## Sr$_{4}$CuPd$_{3}$ (space group Pm)
LDA results
remark: doubtful: it includes the strain energy of another functional's geometry
enthalpy of mixing ΔH$_{mix}$ from the R-3m end members SrCu and SrPd: -41.11 meV atom⁻¹